Q: What does r²SCAN give for K3ScV2O8 (space group P-3m1)?
A: The bulk over shear modulus is 1.67, the longitudinal sound speed is 5.76 km/s, the transverse sound speed is 3.32 km/s, the mean sound speed is 3.69 km/s, the Debye temperature is 443 K and the minimum lattice thermal conductivity is 1.1 W/(m K).

Q: What does r2SCAN+U give for NaIn2UCl6 (space group #146)?
A: The electron density of states mass is 1.7 m_e, the effective density of conduction states at 300 K is 5.5e+19 per cm³, the distance to the next conduction band of its spin is 0.19 eV, the distance to the conduction bottom of the other spin is 0.04 eV, the hole density of states mass is 22 m_e and the effective density of valence states at 300 K is 2.5e+21 per cm³.